crystal & space group & system & functional & remark & result \\
\hline
Fe₂Ge(101) slab & I4/mmm & 11.3 Å slab & PBEsol & - & work function φ 4.02 eV \\
MgIrRhAl & F4̄3m & neutral Ir antisite on the Rh site (Ir_{Rh}), simulation box of 32 atoms & r2SCAN & - & average nearest-neighbor outward relaxation at the defect site 0.003 angstrom; maximum host-atom displacement 0.011 angstrom \\
K₂MgCl₂I₂ & I4/mmm & Te-for-Cl substitution (Te_{Cl}), 1 out of 10 & PBEsol & - & total spin moment per cell 1 μB; largest local spin magnetic moment μ_spin 0.413 μB \\
AgNiO₂(001) slab & C2/c & 5.0 Å slab & PBEsol & - & CBM depth below vacuum 5.05 eV \\
AgCu₆In & P6̄m2 & - & r2SCAN & - & length of lattice vector a 5.362 angstrom; lattice parameter c 4.299 angstrom \\
W₂Ru₃Ni & P1 & - & PBEsol & - & average volume per atom 13.8 Å³ per atom \\
MgIrGe(100) slab & P4/nmm & 6.1 Å slab & HSE06 & - & work function φ 4.41 eV \\
Sr₂CuO₃ & Immm & Nb-for-Cu substitution (Nb_{Cu}), 1 out of 5 & r2SCAN & - & length of lattice vector a 3.541 angstrom; lattice constant b 3.960 angstrom; lattice parameter c 12.78 angstrom; average distance from the dopant site to its 4 nearest neighbors 1.950 angstrom; change in average atomic volume 3.186 % \\
VAl₄O₇ & Cmcm & Ti-for-vanadium substitution (Ti_{V}), 1 out of 4 & r2SCAN+D3(BJ) & doubtful: it includes the strain energy of another functional's geometry & substitution energy -0.48 eV \\
Pb₂SSe(110) slab & I4₁/amd & 8.5 Å slab & r2SCAN & - & γ_surf 0.28 J m⁻² \\
Bi₄V₂O₁₁ & P1̄ & neutral vanadium antisite on the Bi site (site 2 of 2), simulation box of 34 atoms & HSE06 & - & average nearest-neighbor outward relaxation at the defect site -0.233 angstrom; maximum host-atom displacement 1.070 angstrom \\
Ir₄Bi₄Te₃S & R3 & - & PBEsol & - & formation energy -0.22 eV/atom \\